compound & symmetry & functional & calculated VBM–CBM gap [eV] \\
\hline
KNaLiAlH6 & F-43m & DD-PBE0 & 4.7 \\